DFT results

We ran r2SCAN+rVV10 on Pm-3m ScPt(110) on Pmc21 AlGaN2(010) [wurtzite (10-10)] and found that its shortest interatomic distance across the interface is 2.10 angstrom and its interface dipole potential step ΔV is -0.733 eV.